Computed values

clean Si(001) 2×1, reaction H2O(g) → OH* + H* (dissociative adsorption) at neighbouring atoms of two dimers in one row (bare Si and bare Si), 2.36 nm² cell by transition-state theory on RPBE//r2SCAN+rVV10 (remark: r2SCAN+rVV10 missed its lab check on barriers; the path was followed in a higher electronic state) -> log10 k_ads→TS (k in s⁻¹) at 1000 °C 11.6
clean Si(001) 2×1, reaction Si3H8(g) → SiH(SiH3)2* + H* (dissociative adsorption; SiH(SiH3)2 goes to the Ge atom and H to the Si atom) at the two atoms of one dimer (bare Si and bare Ge), 2.36 nm² cell by transition-state theory on HSE06-D3(BJ)//r2SCAN+rVV10 (remark: r2SCAN+rVV10 missed its lab check on barriers) -> log10 k_ads→TS (k in s⁻¹) at 1000 °C 10.3
α-cristobalite SiO2(101) with 4.9 single silanols per nm², reaction O-H* + SiMe3(NC4H8) → O-SiMe2(NC4H8)* + CH4 (first ligand exchange), 1.63 nm² cell by transition-state theory on HSE06-D3(BJ)//r2SCAN+rVV10 (remark: r2SCAN+rVV10 missed its lab check on barriers) -> log10 k_ads→TS (k in s⁻¹) at 100 °C -14.6, log10 k_ads→TS (k in s⁻¹) at 200 °C -9.1, log10 k_ads→TS (k in s⁻¹) at 300 °C -5.5, log10 k_ads→TS (k in s⁻¹) at 400 °C -3.0